DFT results

Formula	Space group	Case	Method	Mean surface energy [J/m²]	Mean tensile surface stress averaged over directions [N/m]
intermetallic Sr3In11 (011)	Immm	outermost layer In, subsurface In and Sr	r2SCAN	0.53	1.0